Crystal & Space group & Theory & Result \\
\hline
EuV(PO4)2 & C2/m & r²SCAN+U & mean Bader charge on europium atoms 2.06 e; mean Bader charge on vanadium atoms 2.18 e; mean Bader charge on phosphorus atoms 3.89 e; mean Bader charge on oxygen atoms -1.50 e \\
NaAc4Co3O12 & Im-3 & r²SCAN+U & mean Bader charge on sodium atoms 0.85 e; mean Bader charge on cobalt atoms 1.61 e; mean Bader charge on actinium atoms 2.29 e; mean Bader charge on oxygen atoms -1.24 e \\
Ca3Cu2Ge2 & Pbcm & r2SCAN & mean Bader charge on calcium atoms 1.33 e; mean Bader charge on copper atoms -0.51 e; mean Bader charge on germanium atoms -1.49 e \\
ZnMnTi2O6 & R3 & r²SCAN+U & mean Bader charge on zinc atoms 1.39 e; mean Bader charge on manganese atoms 1.58 e; mean Bader charge on titanium atoms 2.35 e; mean Bader charge on oxygen atoms -1.28 e \\